Calculated properties

Calculations on Mg_Si in diamond cubic elemental silicon in Fd-3m (charge 0, spin 1, about C3v symmetry, nucleus: Si with 4 Si at 2.34 to 2.36 Å, 5.78 Å from the atom with the most spin, mean of 3 alike) with HSE06 (remark: the isotropic part lacks core polarization) yield an A_iso(²⁹Si) of -1.86 MHz and a ²⁹Si anisotropic hyperfine parameter b (with A∥ = a + 2b) of -0.61 MHz.